The H–Si complex (H_{i}–Si_{C}) in 4H-SiC (4H polytype, charge 0, spin 1/2, on the hexagonal site of C, about Cs symmetry, nucleus: Si with 1 H at 1.84 Å, 3 C at 1.87 to 1.88 Å and 1 Si at 2.18 Å, 1.84 Å from the atom with the most spin) was studied in DD-PBE0 on HSE06 geometries (remark: this charge is never the stable one; the isotropic part lacks core polarization), where its ²⁹Si a_iso equals -113 MHz and its anisotropic HF interaction constant b for ²⁹Si (defined by A∥ = a + 2b) equals -10.9 MHz.
Interstitial C in beta-Si3N4 (P63/m) (charge +1, spin 1/2, about C1 symmetry, nucleus: Si with 4 N at 1.70 to 1.74 Å, 2.42 Å from the atom with the most spin) was studied in PBEsol on HSE06 geometries (remark: the isotropic part lacks core polarization), where its ²⁹Si a_iso equals -63.8 MHz and its anisotropic HF interaction constant b for ²⁹Si (defined by A∥ = a + 2b) equals -3.49 MHz.
Within DD-PBE0 on HSE06 geometries, interstitial Os in diamond cubic Si (Fd-3m) (charge +1, spin 1/2, about D2d symmetry, nucleus: Si with 4 Si at 2.35 to 2.36 Å, 4.5 Å from the atom with the most spin, mean of 8 alike) (remark: sensitive to the k-mesh; the isotropic part lacks core polarization) is found to have a ²⁹Si a_iso of -4.61 MHz and an anisotropic HF interaction constant b for ²⁹Si (defined by A∥ = a + 2b) of -0.41 MHz.
The H–vacancy complex (H_{i}–Va_{Si}) in zinc-blende SiGe (#216) (an ordered alloy, charge -2, spin 1/2, about Cs symmetry, nucleus: Si with 4 Ge at 2.40 to 2.43 Å, 4.47 Å from the atom with the most spin, mean of 2 alike) was studied in HSE06 hybrid DFT (remark: rough, as it's sensitive to the k-mesh; the isotropic part lacks core polarization), where its ²⁹Si a_iso equals -8.50 MHz and its anisotropic HF interaction constant b for ²⁹Si (defined by A∥ = a + 2b) equals -1.57 MHz.